DFT results

WC run on Co2GePd2Si5 (space group P4mm), on the lattice of Co2AgPd2Si5 finished: calculated bandgap energy = 0.0 eV
WC run on HfVS₄ (hafnium vanadium sulfide) (space group P2₁/m, No. 11) finished: net magnetic moment μ = 0.2 μB per atom
PBE run on Cu₂InScO₄ (copper indium scandium oxide) (space group P3̄1m, No. 162), -1.5% strain applied along the [0001] axis finished: atomic volume = 14 Å³ per atom
PET-OMat-S (machine-learned potential) run on HfTiVN₃ (hafnium titanium vanadium nitride) (space group C2/c, No. 15) finished: atomic volume = 10 Å³ per atom
PBE+D3(BJ) run on Mo3ReS8 (space group Pmm2), +3% uniaxial strain along [100] finished: atomic volume = 17 Å³ per atom
PBE run on TiSnSe₄ (titanium tin selenide), 2D slab, in-plane εxx = εyy = -1.6% finished: average distance from each atom to its closest neighbor = 2.603 Å, thickness between the outermost atoms = 3.209 Å, minimum distance from Ti to its nearest neighbors = 2.583 Å, maximum first-shell Ti–neighbour separation r_max = 2.583 Å
PBEsol run on WVN₂ (tungsten vanadium nitride) (space group C2/c, No. 15) finished: near-Fermi-level density of states (DOS, window half-width ≈ 0.4 eV) = 0.457 states/eV per atom
PBEsol+D3 run on ordered Ga₀.₇₅Al₀.₂₅N (space group P3m1, No. 156), +0.8% strain applied along the [0001] axis finished: effective mass of electrons = 0.20 m₀
PBEsol run on CoAgCu2Al6 (space group P3m1), +2.25% shear strain between [1-100] and [11-20] finished: near-Fermi-level density of states (DOS, window half-width ≈ 0.2 eV) = 0.205 states/eV per atom, energy difference ΔE with respect to the unstrained lattice = 1.349 meV per atom, shear component of the stress tensor = 1.319 GPa
LDA run on WTiO₄ (tungsten titanium oxide) (space group Cmmm, No. 65), +1.5% strain applied along the [001] axis finished: atomic volume = 11 Å³ per atom
PBE run on TaNbV2O10 (space group Pm), at 5 GPa finished: mh* (harmonic average over directions) = 2.546 m₀
optB86b-vdW run on Pt₂TiCu₉ intermetallic (space group P4/mmm, No. 123), lattice fixed to that of Pt₂NiCu₉ finished: calculated bandgap energy = 0.0 eV
PBEsol run on MgO (space group Fm-3m), +2% biaxial strain in the (001) plane finished: density = 3.489 g/cm3, average distance from each atom to its closest neighbor = 2.080 Å, minimum distance from O to its nearest neighbors = 2.080 Å, maximum first-shell O–neighbour separation r_max = 2.147 Å, (001) out-of-plane strain = -1.160 %; vs experiment: unstrained MgO (periclase, Fm-3m): density 3.58 g/cm³ (298 K)
LDA run on ordered Mo₀.₅W₀.₅Te₂, 2D slab, in-plane εxx = εyy = -1.5% (remark: without LO-TO splitting) finished: highest optical phonon frequency at Γ = 294 cm^-1
LDA run on In2HfNbSi2 (space group P-3m1) finished: near-Fermi-level density of states (DOS, window half-width ≈ 0.2 eV) = 0.421 states/eV per atom
LDA run on CuNiO₂ (copper nickel oxide) (space group P2/m, No. 10), lattice fixed to that of MnNiO₂ finished: near-Fermi-level density of states (DOS, window half-width ≈ 0.4 eV) = 1.016 states/eV per atom, largest local magnetic moment (spin contribution) = 0.000 μ_B
AM05 run on ordered Hf₀.₅Zr₀.₅Se₂ (space group R3̄m, No. 166) finished: density of states at the Fermi energy = 0.342 states/eV per atom
PBE run on ZnSnO₃ (zinc tin oxide) (space group P2/c, No. 13), -3% biaxial strain in (001), no Poisson relaxation finished: lowest zone-center optical phonon frequency (negative if imaginary) = 34.67 cm^-1
PBEsol run on Tl2Ga2SeTe3 (space group Pmm2), at 4.5 GPa finished: near-Fermi-level density of states (DOS, window half-width ≈ 0.2 eV) = 0.420 states/eV per atom
PBE run on NaLiClI (space group P4/mmm, No. 123) finished: atomic volume = 26 Å³ per atom
rSCAN run on In₂AlNSb₂ (space group P3m1, No. 156) finished: near-Fermi-level density of states (DOS, window half-width ≈ 0.2 eV) = 0.173 states/eV per atom
PBEsol run on Ti₄Nb₃Al₉ intermetallic (space group P4/mmm, No. 123), -1% isotropic strain within the (001) plane (remark: doubtful) finished: energy difference ΔE with respect to the unstrained lattice = 2.488 meV per atom
PBE run on Rb₂NiTe₂ (rubidium nickel telluride) (space group Immm, No. 71) finished: atomic volume = 35 Å³ per atom
RPBE run on HfPtSi₄ (hafnium platinum silicide) (space group Amm2, No. 38), lattice fixed to that of TiPtSi₄ finished: near-Fermi-level density of states (DOS, window half-width ≈ 0.2 eV) = 0.438 states/eV per atom